Simulation summary

formula & method & remark & adsorption-induced work-function shift ΔΦ at θ = 1/4 ML [eV] \\
\hline
O adsorbed on monolayer Re on Ni/Pd(111) under -4.9% strain & r2SCAN (our DFT code) & may be unconverged & -0.10 \\
oxygen on W(110) at -4.9% strain & HSE06 (our DFT code) & may be unconverged & -0.03 \\
atomic oxygen on the Al monolayer supported on Re(0001) & the mean of r2SCAN and BEEF-vdW & may be unconverged & 0.46 \\
oxygen on a monolayer of Cu on Cu on V(110) at +2% strain & BEEF-vdW (Quantum ESPRESSO, free layers: 2, layers: 4) & may be unconverged & 0.52 \\